Calculations on the aqueous oxidation of the Si-Sn bond of Si(OH)3-SnH3 (a cluster model of SiGeSn) by peracetic acid (3 further explicit waters, etchant at 1 mol/L, multistep oxidation) with ωB97M-V/SMD//B3LYP-D4 (remark: this method missed its lab check) yield a Gibbs free energy barrier at 25 °C (largest rise from the reactants or any preceding minimum) of 62.8 kJ mol⁻¹, a lg(k/s⁻¹) per bond from Eyring theory at 25 °C and c(etchant) = 1 mol/L of 1.8 and a log_10 of the second-order transition-state theory rate constant per bond in M⁻¹ s⁻¹ (25 °C, dilute limit) of 1.8.
With LC-ωPBE-D3(BJ)/SMD//B3LYP-D4, we obtain for the aqueous cleavage of the Si-O bond of Si(OSiH3)F2-OSiH3 (a cluster model of SiO2) by H2PO4⁻ (3 further explicit waters, etchant at 1 mol/L, a second alternative to the lowest path found, associative path) (remark: this method missed its lab check) a Gibbs free energy barrier at 25 °C (largest rise from the reactants or any preceding minimum) of 44.9 kJ mol⁻¹.
Calculations on the reaction of GeF3-H with F⁻ in water that breaks the Ge–H bond (3 further explicit waters, etchant at 1 mol/L, an alternative to the lowest path found, associative path) with PBE0-D3(BJ)/SMD//B3LYP-D4 (remark: this method missed its lab check; rough, as a constrained structure stands in for a saddle; ωB97M-V's barriers for Ge and SiGe are far above those from measured etch rates) yield a Gibbs free energy barrier at 25 °C (largest rise from the reactants or any preceding minimum) of 87.2 kJ mol⁻¹.
With ωB97M-V/SMD//B3LYP-D4, we obtain for the aqueous cleavage of the Al-O bond of Al(OH)2(H2O)-OSi(OH)3 (a cluster model of a silicate of Al) by water (helped by NH3) (3 further explicit waters, etchant at 1 mol/L, hydrolysis) (remark: this method missed its lab check; the metal has fewer neighbors than in many solids, so may react far more easily than its film; the metal may hold too few waters; ωB97M-V's barriers on metals are below measured ones; forms with a further bridge, which can be much lower, were left out) a Gibbs free energy barrier at 25 °C (largest rise from the reactants or any preceding minimum) of 82.0 kJ mol⁻¹ and a lg(k/s⁻¹) per bond from Eyring theory at 25 °C and c(etchant) = 1 mol/L of -1.6.
With ωB97M-V/C-PCM//B3LYP-D4, we obtain for the aqueous cleavage of the Si-C bond of Si(CH3)2(OH)-CH3 (a cluster model of a low-k organosilicate) by water (3 further explicit waters, in pure water, an alternative to the lowest path found, direct path with no adduct) (remark: this method missed its lab check) a Gibbs free energy barrier at 25 °C (largest rise from the reactants or any preceding minimum) of 223.7 kJ mol⁻¹.
Calculations on the Ge-Ge bond-breaking attack of HF2⁻(aq) on the GeH(GeH3)2-GeH3 cluster model of germanium (3 further explicit waters, etchant at 1 mol/L, an alternative to the lowest path found, direct path with no adduct) with ωB97M-V/SMD//B3LYP-D4 (remark: this method missed its lab check; rough, as a constrained structure stands in for a saddle; ωB97M-V's barriers for Ge and SiGe are far above those from measured etch rates) yield a Gibbs free energy barrier at 25 °C (largest rise from the reactants or any preceding minimum) of 166.3 kJ mol⁻¹.
With LC-ωPBE-D3(BJ)/SMD//B3LYP-D4, we obtain for the H3O⁺-promoted hydrolysis of the Si–N bond of the Si3N4 model cluster Si(NH2)3-NHSiH3 in water (3 further explicit waters, etchant at 1 mol/L, associative path) (remark: this method missed its lab check; probably overstates the barrier, as another protonated group would leave first; another path, with a much lower barrier, may be taken instead; ωB97M-V's Si-N barriers are far below those from measured etch rates) a Gibbs free energy barrier at 25 °C (largest rise from the reactants or any preceding minimum) of 56.6 kJ mol⁻¹ and a lg(k/s⁻¹) per bond from Eyring theory at 25 °C and c(etchant) = 1 mol/L of 2.9.
Calculations on the aqueous cleavage of the Si-Cl bond of Si(SiH3)3-Cl (a cluster model of silicon after a halogen's etch) by water (3 further explicit waters, in pure water, associative path) with ωB97M-V/SMD//B3LYP-D4 (remark: this method missed its lab check) yield a Gibbs free energy barrier at 25 °C (largest rise from the reactants or any preceding minimum) of 24.9 kJ mol⁻¹ and a log₁₀(k_TST/s⁻¹) per bond (pure H₂O, 25 °C) of 8.4.